{"compound": "La2(CN2)NCl", "space_group": "Cmmm", "method": "r2SCAN", "density [g/cm³]": 4.77, "energy above competing phases [meV/atom]": -94, "cohesive energy [eV/atom]": 6.05}